DFT results

the transition state of the gas-phase ligand exchange TiBr4 + Al(CH3)3 → Ti(CH3)Br3 + Al(CH3)2Br, singlet path, step 1 of 2
functional: ωB97X-D3(BJ)
Al–Br distance (bond formed in the reaction): 2.65 Å
bond order (Mayer) of the Al–Br bond formed on going from reactants to products: 0.28